Calculated properties

- amorphous Sb23Si6Se63.9S7.1: HSE06 hybrid DFT (remark: a learned potential made the glass; the network and its density may be an artifact of the potential) computed E_gap (excl. tail states) 2.214 eV